1. amorphous InZnO_x (In/Zn = 1/3), Zn atom (bonded to 4 O; 3.36 Å from the defect) at an O vacancy holding one H (charge +1; as H on metal; the missing O was bonded to 4 Zn; nearest metals Zn at 1.9 Å, Zn at 2.0 Å, Zn at 2.1 Å, Zn at 2.7 Å and Zn at 3.4 Å): LAK on r2SCAN geometries (remark: such values missed their lab check; a learned potential made the glass) electric quadrupole interaction constant C_Q(⁶⁷Zn) 32.1 MHz
2. amorphous In-Ga-Zn-O (In:Ga:Zn = 1:1:4), Zn atom (bonded to 4 O at 1.90 to 2.06 Å), defect-free quenched configuration #5: r2SCAN with semicore states (remark: such values missed their lab check; a learned potential made the glass) electric quadrupole interaction constant C_Q(⁶⁷Zn) -22.2 MHz
3. amorphous In-Ga-Zn-O (In:Ga:Zn = 5:1:6), Zn atom (bonded to 4 O; 2.90 Å from the defect) at interstitial H (charge -1; as a hydroxyl; nearest metals Zn at 2.3 Å, Zn at 2.4 Å, Zn at 2.5 Å, In at 2.5 Å and Zn at 2.8 Å): LAK on r2SCAN geometries (remark: such values missed their lab check; a learned potential made the glass; it may ionize in a larger cell; metals trap two of the electrons, and in HSE06 such forms are almost never as stable as charge +1) electric quadrupole interaction constant C_Q(⁶⁷Zn) 29.1 MHz
4. amorphous GaZnO_x (Ga/Zn = 1/2), Zn atom (bonded to 4 O at 1.84 to 2.32 Å), defect-free quenched configuration #3: r2SCAN with semicore states (remark: such values missed their lab check; a learned potential made the glass; the sign means little, as η is near 1) electric quadrupole interaction constant C_Q(⁶⁷Zn) -39.0 MHz
5. amorphous In-Ga-Zn-O (In:Ga:Zn = 3:1:2), Zn atom (bonded to 4 O; 3.18 Å from the defect) at an O vacancy holding one H (charge -1; as H on metal; the missing O was bonded to 3 In and 1 Ga; nearest metals In at 2.0 Å, Ga at 2.1 Å, In at 2.2 Å, In at 2.2 Å and Zn at 3.3 Å): r2SCAN meta-GGA (remark: such values missed their lab check; a learned potential made the glass; it may ionize in a larger cell; metals trap two of the electrons, and in HSE06 such forms are almost never as stable as charge +1) electric quadrupole interaction constant C_Q(⁶⁷Zn) 13.6 MHz, asymmetry parameter of the nuclear quadrupole interaction 0.51
6. amorphous In-Ga-Zn-O (In:Ga:Zn = 2:1:3), Zn atom (bonded to 4 O; 3.88 Å from the defect) at interstitial H (charge -1; as a hydroxyl; nearest metals Zn at 2.4 Å, Zn at 2.5 Å, Ga at 2.5 Å, In at 2.8 Å and Ga at 3.0 Å): LAK on r2SCAN geometries (remark: such values missed their lab check; a learned potential made the glass; metals trap two of the electrons, and in HSE06 such forms are almost never as stable as charge +1; includes a lasting rearrangement of the glass) electric quadrupole interaction constant C_Q(⁶⁷Zn) 12.4 MHz
7. amorphous InZnO_x (In/Zn = 1/1), Zn atom (bonded to 4 O; 3.37 Å from the defect) at interstitial H (charge -1; as a hydroxyl; nearest metals Zn at 2.4 Å, Zn at 2.5 Å, Zn at 2.6 Å, Zn at 2.8 Å and In at 3.3 Å): LAK on r2SCAN geometries (remark: such values missed their lab check; a learned potential made the glass; it may ionize in a larger cell; metals trap two of the electrons, and in HSE06 such forms are almost never as stable as charge +1) electric quadrupole interaction constant C_Q(⁶⁷Zn) 19.6 MHz
8. amorphous Ga-Zn oxide (Ga:Zn = 2:1), Zn atom (bonded to 4 O at 1.88 to 2.22 Å), defect-free, quenched sample 7: LAK on r2SCAN geometries (remark: such values missed their lab check; a learned potential made the glass) electric quadrupole interaction constant C_Q(⁶⁷Zn) -30.9 MHz
9. amorphous In-Ga-Zn-O (In:Ga:Zn = 2:1:2), Zn atom (with a share of the trapped electrons; neighbours O at 1.94, 2.04 and 2.06 Å; nearest metal Zn at 2.44 Å; 4.71 Å from the defect) at interstitial H (charge -1; as a hydroxyl; nearest metals Zn at 2.6 Å, In at 2.6 Å, In at 2.9 Å, In at 2.9 Å and In at 3.0 Å): HSE06 on r2SCAN geometries (remark: such values missed their lab check; a learned potential made the glass; it may ionize in a larger cell; metals trap two of the electrons, and in HSE06 such forms are almost never as stable as charge +1) electric quadrupole interaction constant C_Q(⁶⁷Zn) -16.5 MHz, asymmetry parameter of the nuclear quadrupole interaction 0.71
10. amorphous In-Ga-Zn-O (In:Ga:Zn = 1:2:1), Zn atom (bonded to 4 O; 3.67 Å from the defect) at interstitial H (charge -1; as a hydroxyl; nearest metals Ga at 2.4 Å, Ga at 2.5 Å, In at 3.1 Å, Ga at 3.3 Å and Ga at 3.3 Å): LAK on r2SCAN geometries (remark: such values missed their lab check; a learned potential made the glass; metals trap two of the electrons, and in HSE06 such forms are almost never as stable as charge +1; includes a lasting rearrangement of the glass) electric quadrupole interaction constant C_Q(⁶⁷Zn) 23.2 MHz
11. amorphous GaZnO_x (Ga/Zn = 5/1), Zn atom (bonded to 4 O; 3.58 Å from the defect) at an O vacancy holding one H (charge +1; as H on metal; the missing O was bonded to 3 Ga; nearest metals Ga at 1.9 Å, Ga at 2.0 Å, Ga at 2.1 Å, Ga at 3.0 Å and Ga at 3.5 Å): LAK on r2SCAN geometries (remark: such values missed their lab check; a learned potential made the glass) electric quadrupole interaction constant C_Q(⁶⁷Zn) -26.9 MHz
12. amorphous GaZnO_x (Ga/Zn = 1/5), Zn atom (bonded to 4 O at 1.95 to 2.02 Å), defect-free quenched configuration #4: r2SCAN with semicore states (remark: such values missed their lab check; a learned potential made the glass) electric quadrupole interaction constant C_Q(⁶⁷Zn) 16.5 MHz
13. amorphous InZnO_x (In/Zn = 2/1), Zn atom (bonded to 5 O; 2.44 Å from the defect) at interstitial H (charge +1; as a hydroxyl; nearest metals Zn at 2.4 Å, Zn at 2.5 Å, Zn at 2.5 Å, In at 2.8 Å and Zn at 2.9 Å): HSE06 on r2SCAN geometries (remark: such values missed their lab check; a learned potential made the glass) electric quadrupole interaction constant C_Q(⁶⁷Zn) 19.2 MHz
14. amorphous GaZnO_x (Ga/Zn = 1/1), Zn atom (bonded to 4 O at 1.92 to 2.14 Å), defect-free quenched configuration #4: LAK on r2SCAN geometries (remark: such values missed their lab check; a learned potential made the glass) electric quadrupole interaction constant C_Q(⁶⁷Zn) 31.6 MHz
15. amorphous In-Ga-Zn-O (In:Ga:Zn = 5:1:3), Zn atom (bonded to 4 O at 1.97 to 2.00 Å), defect-free quenched configuration #5: LAK on r2SCAN geometries (remark: such values missed their lab check; a learned potential made the glass; the sign means little, as η is near 1) electric quadrupole interaction constant C_Q(⁶⁷Zn) 17.6 MHz
16. amorphous In-Zn oxide (In:Zn = 5:1), Zn atom (bonded to 4 O; 3.94 Å from the defect) at an O vacancy holding two H (charge +2; as one H on metal and a hydroxyl; the missing O was bonded to 2 In and 1 Zn; nearest metals Zn at 1.9 Å, In at 2.3 Å, In at 2.5 Å, Zn at 2.7 Å and In at 3.4 Å): LAK on r2SCAN geometries (remark: such values missed their lab check; a learned potential made the glass; the sign means little, as η is near 1) electric quadrupole interaction constant C_Q(⁶⁷Zn) 23.4 MHz